Experiment gives As (R-3m) a Young's modulus of 39 GPa. Calculations on simple cubic arsenic with MACE-MPA-0 (machine-learned potential) yield a shear modulus (Hill average) of 43.53 GPa, a Young's modulus (Hill average) of 111.3 GPa, an elastic constant C11 of 217.2 GPa, an elastic constant C12 of 17.37 GPa, an elastic constant C44 of 23.03 GPa and a Poisson's ratio (Hill average) of 0.279. With DFT (PBE), we obtain for a 2D sheet of Tl$_3$Ga$_3$S$_2$Se$_4$ (remark: doubtful) an electron affinity of 4.39 eV. With DFT (LDA), we obtain for tetragonal Ba$_2$NbSnO$_6$ (P4/mmm) a volume of 13.9 Å³/atom. With DFT (PBEsol), we obtain for orthorhombic W$_3$Hf$_5$Si$_6$Ge$_2$ (Pmm2) (uniaxial strain ∥ [010]: -2.4%) a longest distance from Ge to its first shell of neighbours of 3.257 Å and a mean transverse strain of 1.301 %.